Computed values

orthorhombic ordered Ta<sub>0.5</sub>Nb<sub>0.5</sub>P in Pmm2 by DFT (PBE) → atomic volume 16.0 Å³/atom